At the MS-B86bl level, PtTe$_5$ (Cmmm, orthorhombic) shows a density of electronic states g(E) within roughly 0.2 eV on either side of the Fermi level of 0.262 states/eV per atom.
At the DFT (r2SCAN) level, LaY$_2$Lu$_3$N$_6$ (C2/m, monoclinic) shows a directional harmonic mean hole mass ⟨1/m$_h$*⟩⁻¹ of 0.397 m0, a G$_H$ of 120.6 GPa, an aggregate Young's modulus Y (VRH) of 291.4 GPa, a Poisson's ratio (Hill) of 0.208, a polycrystalline P-wave velocity of 6.119 km/s and a shear sound speed (polycrystalline) of 3.714 km/s.